Calculated properties

We ran RPBE//rev-vdW-DF2 on hydrogen transfer from adsorbed SiH<sub>2</sub>OCH(CH<sub>2</sub>N(CH<sub>3</sub>)<sub>2</sub>)(CH<sub>3</sub>) to the Ni/Si-terminated NiSi(111) surface leaving adsorbed SiHOCH(CH<sub>2</sub>N(CH<sub>3</sub>)<sub>2</sub>)(CH<sub>3</sub>) (remark: the barrier may be too low, as DFT didn't follow the whole path) and found that its E<sub>TS</sub> − E<sub>IS</sub>, with the adsorbed reactant as initial state is 0.24 eV.
When the reaction Ru(Me-amd)(CO)* → Ru(CO)* + Me-amd* on Ru(0001) (Me-amd: N,N'-dimethylacetamidinate) is calculated with optB88-vdW//rev-vdW-DF2 (remark: the same calculation in rev-vdW-DF2 missed its lab check), the E<sub>TS</sub> − E<sub>IS</sub>, with the adsorbed reactant as initial state is 0.50 eV.
When MoO<sub>2</sub>I<sub>2</sub>(ads) → MoO<sub>2</sub>I(ads) + I(ads) on the Mo(110) surface is calculated with rev-vdW-DF2 (remark: this method missed its lab check; it probably has a faster way to split), the E<sub>TS</sub> − E<sub>IS</sub>, with the adsorbed reactant as initial state is 0.35 eV and the energy of the activated complex relative to the reactant in the gas phase is -5.93 eV.
When the reaction AlH2(hfac)* → AlH(hfac)* + H* on Rh(111) (hfac: hexafluoroacetylacetonate) is calculated with optB88-vdW//rev-vdW-DF2 (remark: the same calculation in rev-vdW-DF2 missed its lab check; the barrier may be too low, as DFT didn't follow the whole path), the E<sub>TS</sub> − E<sub>IS</sub>, with the adsorbed reactant as initial state is 0.04 eV and the energy of the activated complex relative to the reactant in the gas phase is -2.95 eV.